Calculations on CoCu11 in C2/m (+1.5% isotropic strain within the (010) plane) with PBEsol yield a total magnetic moment per atom of 0.10 μB/atom.